Q: What does r2SCAN + T-matrix and Boltzmann transport give for germanium incorporated on the silicon sublattice (Ge_Si) in beta-silicon nitride [P6₃/m] (1E20 defects/cm3 of charge -2, Ge shifted off its lattice site (interstitial-like, adjacent vacancy), no phonon scattering by carriers, direction-averaged) (remark: this method missed its lab check on dopants that give free carriers; the defect's scattering is probably a little low; may not be converged in the phonon mesh; this method makes the pure crystal's conductivity far too high)?
A: The added thermal resistivity at 300 K is 7.7 m K/kW.